{"compound": "rhombohedral Tl₂PbTe₂", "space_group": "R3̄m, No. 166", "method": "r²SCAN+rVV10", "V_zz at the Tl nucleus [×10²¹ V/m²]": -0.82, "Tl-site field-gradient asymmetry parameter": 0.12, "V_zz at the Pb nucleus [×10²¹ V/m²]": 1.17, "Pb-site field-gradient asymmetry parameter": 0.29, "V_zz at the Te nucleus [×10²¹ V/m²]": -6.20, "Te-site field-gradient asymmetry parameter": 0.02}